Crystal & Symmetry & Case & Theory & Remark & Result \\
\hline
Sr4TiMo3O12 & P4/mmm & - & r²SCAN & - & net magnetization 0.00 μ_B/atom \\
LiGa2Al4SnAs7 & R3m & pair: Al Ga & a learned potential, in random cells that it relaxed and DFT didn't & - & ordering energy from a machine-learning potential, with cells relaxed by the potential rather than by DFT 4 meV per atom \\
YSbS3 & Pnma & - & HSE06+D3 & - & calculated band gap 1.73 eV \\
Mg2HfN2 & P63mc & - & r²SCAN+rVV10 & - & ρ 6.34 g/cm3; decomposition energy ΔEd (compound minus competing phases) 114 meV per atom; cohesive energy of the solid 5.26 eV atom⁻¹; N(EF) 0.18 per eV per atom \\
Ca2Bi2O7 & Imma & - & r²SCAN & - & ρ 6.52 g/cm3; decomposition energy ΔEd (compound minus competing phases) -19 meV per atom; cohesive energy of the solid 4.46 eV atom⁻¹ \\
LaBi2 & C2/m & - & linear response in PBEsol & - & electron-phonon mass enhancement parameter λ 0.39 \\
RaNiO3 & P4mm & - & r²SCAN & - & formation energy from the elements -1.52 eV atom⁻¹ \\
Rb2LiFeF6 & Fm-3m & - & r²SCAN & - & modulus of rigidity 23 GPa; E-modulus 60 GPa \\
ZnBeS2 & R3m & - & Boltzmann equation in the hybrid HSE06 & - & proportion of lattice thermal conductivity due to interband phonon tunnelling at room temperature (Boltzmann transport, HSE06) 0.37 %; ratio of largest to smallest principal lattice thermal conductivity at room temperature from the phonon Boltzmann equation at the HSE06 level 1.25; κL along the lowest-κ direction at room temperature (HSE06, BTE) 22.39 W m-1 K-1; HSE06-BTE average phonon linewidth normalized by frequency at room temperature 0.76 %; κl,avg (HSE06, T = 300 K) 26.08 W m-1 K-1 \\
BiTa3O10 & Pmm2 & - & r²SCAN & or more & electron effective mass in the heaviest direction 50 m_0; mh* along the heaviest direction 50 m_0 \\
Zr3SeS5 & Pnma & - & r²SCAN & - & ε∞ (r2SCAN) 8.83 \\
Sc3Nb4C3N4 & R-3m & - & GGA-PBEsol & - & calculated band gap 0.00 eV \\
Mg2HgSe3 & Imm2 & - & r²SCAN & - & net magnetization 0.00 μ_B/atom \\
ZnMn2WN4 & Pmn2_1 & temperature: 300 & Boltzmann equation in the hybrid HSE06 & - & HSE06-BTE average phonon linewidth normalized by frequency at room temperature 0.85 %; proportion of lattice thermal conductivity due to interband phonon tunnelling at room temperature (Boltzmann transport, HSE06) 0.61 % \\
V6W3Zn & R-3m & - & a learned potential, on a structure that the potential relaxed and DFT didn't & - & equilibrium volume V0 from ML force field relaxation only (no DFT relaxation) 14.35 Å3/atom; E_f (MLIP energy and geometry, not DFT-relaxed) 0.010 eV atom⁻¹; machine-learned force field energy above the hull of competing phases (MLFF-optimised geometry, not optimised by DFT) 71 meV per atom \\
La3In2Ga3O12 & Ia-3d & - & r²SCAN & - & formation energy from the elements -2.71 eV atom⁻¹ \\
Sc15Os5C19 & Cm & wavelength: 633, thickness: 10 & r²SCAN+rVV10, for the best-conducting or the mean polarisation & above a zero of ε1 at 0.76 eV that is too damped to count & energy of the lowest-lying plasmon mode for the most conducting or the mean polarization 22.38 eV \\
Mg2In4Se3S5 & R3m & - & DD-r²SCANH with spin-orbit coupling & - & calculated band gap 2.65 eV \\
Cu2MgO4 & P2/m & - & r²SCAN+U & - & net magnetization 0.00 μ_B/atom \\
AcFeO3 & Imma & element: O & harmonic phonons (r²SCAN, with PBEsol+U's Born charges) & - & frequency of the lowest-lying optic mode at the Brillouin-zone centre (r²SCAN, imaginary taken as negative) 47 cm^-1; frequency of the top phonon branch at Γ at the r2SCAN level, ignoring LO-TO splitting 662 cm^-1; DFT (r2SCAN) frequency of the lowest-lying period-doubling lattice mode (imaginary taken as negative) 27 cm^-1; wavenumber of the largest imaginary mode at the r²SCAN level (written as negative, 0 if absent) 0 cm^-1; highest phonon frequency calculated with r2SCAN 662 cm^-1; r2SCAN phonon frequency averaged over all modes 285 cm^-1 \\
Ta2MoSi6 & C222 & - & r²SCAN & - & ρ 8.23 g/cm3; decomposition energy ΔEd (compound minus competing phases) 26 meV per atom; cohesive energy of the solid 5.92 eV atom⁻¹; N(EF) 0.26 per eV per atom \\
NbNiH3 & Cmcm & - & G₀W₀@r²SCAN & - & G0W0 quasiparticle lifetime of electrons 2 eV above the Fermi level 3.1 fs; G0W0 electron inelastic scattering length at 2 eV 1.1 nm; G0W0 electron inelastic scattering length at 5 eV 0.5 nm; G0W0 hole lifetime at 2 eV 6.1 fs; hole IMFP at 2 eV (G0W0) 1.2 nm \\
Ca3Ni8ScO16 & Pm & - & r²SCAN & - & calculated band gap 0.00 eV \\
HgMo3S6 & P6_322 & - & r²SCAN+rVV10 & - & volume 23.3 Å3/atom \\
HgBe5I12 & C2 & - & DD-RSH-CAM with spin-orbit coupling & - & calculated DD-RSH-CAM direct–fundamental gap difference Eg,dir − Eg 0.03 eV \\
RbCa2Y3In2Te8 & C2/m & - & HSE & - & calculated band gap 1.06 eV \\
V2MoH(001) slab & I-4m2 & - & r²SCAN & - & E_surf 2.66 J/m^2 \\
CaZn2As2 & P-3m1 & temperature: 300 & Boltzmann equation in PBEsol & - & mean κL at room temperature (BTE, PBEsol) 4.64 W m-1 K-1; smallest eigenvalue of κ_lat (PBEsol, phonon BTE, T = 300 K) 3.19 W m-1 K-1; max/min anisotropy ratio of κ_lat at room temperature from Boltzmann transport calculations using the PBEsol functional 1.68; average phonon linewidth-to-frequency ratio at room temperature from the Boltzmann transport equation with PBEsol 2.20 %; ratio of off-diagonal to total phonon thermal conductivity at room temperature in a PBEsol BTE calculation 3.60 % \\
BeIn6As4Se4 & P-42m & - & r²SCAN+rVV10 & - & formation energy from the elements -0.53 eV atom⁻¹ \\
MnGeP2 & I-42d & (213) surface & r²SCAN & may be polar & E_surf 1.06 J/m^2 \\
BaLaCu2O6 & Fm-3m & - & r²SCAN, for the best-conducting or the mean polarisation & - & energy of the lowest-lying plasmon mode for the most conducting or the mean polarization 3.67 eV \\
Gd2AlSbO7 & Imma & - & HSE & - & calculated band gap 4.34 eV \\